Computed values

- In3Ga2AlAs6 (#6): DFT-PBEsol lattice constant a 7.203 Å, lattice constant b 4.149 Å, lattice constant c 10.20 Å
- ZrWMo2S8 (#187), Se_S defect (site 1 of 4), 1/24 substitution: r²SCAN+D3(BJ) lattice constant a 3.265 Å, lattice constant c 24.77 Å, mean distance from the doped site to its 3 nearest neighbours 2.539 Å, change in volume per atom 0.731 %
- Rb2PdH4 (#139): hybrid DFT (HSE06) lattice constant a 6.143 Å, lattice constant c 8.064 Å, density 3.071 g/cm³, mean distance to the nearest neighbour 2.037 Å, mean distance from Rb to its 8 nearest neighbours 3.009 Å
- CuSn2Sb3 (#9), Bi_Sn defect (site 2 of 2), 1/12 substitution: DFT (r2SCAN) lattice constant a 7.780 Å, lattice constant b 13.46 Å, lattice constant c 7.786 Å, mean distance from the doped site to its 4 nearest neighbours 3.003 Å, change in volume per atom 0.906 %
- RbLaMo2O8 (#126): hybrid DFT (HSE06) lattice constant a 6.436 Å, lattice constant c 9.693 Å
- AgNCO (P21/m), Ni substituting for Ag, 1 in 8: rVV10 lattice constant a 3.342 Å, lattice constant b 6.282 Å, lattice constant c 5.579 Å, mean distance from the doped site to its 2 nearest neighbours 1.898 Å, change in volume per atom -3.262 %
- LiNbO3-type LiTaO3, As_Li defect, 1/8 substitution: DFT (r2SCAN) lattice constant a 5.234 Å, lattice constant c 13.63 Å, change in volume per atom 2.562 %
- La8PdSn2, slab cut parallel to the (001) plane, slab thickness of about 13 Å, surface indexed in the ordered cell: DFT-PBEsol lattice constant a 5.402 Å, lattice constant b 19.23 Å, mean distance to the nearest neighbour 3.086 Å, height between the outermost atoms 11.85 Å